Compound & System & Theory & ΔZPE‡ (relative to the adsorbed state) [eV] & Transition-state ZPVE relative to that of the separated reactants [eV] & Vibrational zero-point correction to ΔE_ads of the unreacted molecule [eV] & Zero-point contribution to ΔE_rxn from separated reactants to separated products [eV] \\
\hline
α-cristobalite SiO2(101) with 4.9 single silanols per nm² & etch step (*O)SiF2(CH3) + H2O(g) → *OH + SiF2(CH3)(OH)(g) (H2O breaking the last Si-O back bond), 1.63 nm² cell & r2SCAN+rVV10 & -0.06 & 0.03 & 0.09 & 0.04 \\